First-principles data

## •Si≡O_3 centre near the Si(001)/SiO₂ interface (model 3), a-SiO₂, 3.6 Å from interface 2, EF at Si VBM, chemical potential from the H₂ molecule
HSE06 results
remark: one site in one model; not checked against measurements
formation energy relative to the H-passivated site (q = +1): 1.89 eV
formation energy relative to the H-passivated site (q = 0): 1.97 eV
formation energy relative to the H-passivated site (q = -1): 3.82 eV

## a Si dangling bond (backed by two Si and one O) near the interface of SiO2 on Si0.75Ge0.25(001) strained to Si, 0.8 Å into the Si0.75Ge0.25 from interface 2, Fermi level at the VBM of Si0.75Ge0.25, against H2 molecules
r2SCAN results
remark: one site in one model; not checked against measurements
formation energy relative to the H-passivated site (q = +1): 0.97 eV
formation energy relative to the H-passivated site (q = 0): 1.03 eV
formation energy relative to the H-passivated site (q = -1): 1.93 eV

## C dangling bond back-bonded to three Si atoms near the interface of SiO₂ on the polar faces of 4H-SiC (model 4), 0.9 Å into the 4H-SiC from interface 2, the C face, (000-1), of 4H-SiC against SiO2, Fermi level at the VBM of 4H-SiC, against H2 molecules
HISS results
remark: one site in one model; not checked against measurements
formation energy relative to the H-passivated site (q = +1): 2.52 eV
formation energy relative to the H-passivated site (q = 0): 2.21 eV
formation energy relative to the H-passivated site (q = -1): 4.18 eV

## AsGaIn≡As• centre near the interface of Al₂O₃ on As-terminated In₀.₅Ga₀.₅As(001), 0.9 Å into the In0.5Ga0.5As from interface 1, the upper As-terminated (001) face of In0.5Ga0.5As against Al2O3, Fermi level at the VBM of In0.5Ga0.5As, against H2 molecules
r2SCAN results
remark: one site in one model; a lower electronic state wasn't relaxed; not checked against measurements
formation energy relative to the H-passivated site (q = +1): 0.96 eV

## threefold-coordinated Si atom (Si_3≡Si•) near the interface of Al-doped HfO₂/SiO₂ on Si(001), 0.7 Å into the Si from interface 4, the lower (001) face of Si against SiO2, Fermi level at the VBM of Si, against H2 molecules
HISS results
remark: one site in one model; not checked against measurements
formation energy relative to the H-passivated site (q = +1): 0.97 eV
formation energy relative to the H-passivated site (q = 0): 1.16 eV
formation energy relative to the H-passivated site (q = -1): 2.47 eV